## Ag2CdSiTe2Se2 (Fmm2)
r2SCAN+rVV10 shifted to the HSE06 gap results
refractive index at long wavelengths: 2.81
electronic permittivity: 7.88
refractive index at 589 nm: 3.06
birefringence at long wavelengths: 0.108
birefringence at 589 nm: 0.495
onset of direct absorption at 1 per μm: 1.30 eV

## matlockite-type CaIF
r2SCAN shifted to the HSE06 gap + SOC results
refractive index at long wavelengths: 1.91
electronic permittivity: 3.63
refractive index at 589 nm: 1.95
birefringence at long wavelengths: 0.092
birefringence at 589 nm: 0.105
Abbe number: 28